First-principles data

Co2GeS4 in I-42m by r2SCAN+rVV10 → magnetic moment 0.00 μB per atom
InAl2P2Sb in Cm by AM05 (remark: doubtful: it includes the strain energy of another functional's geometry) → formation energy -0.28 eV per atom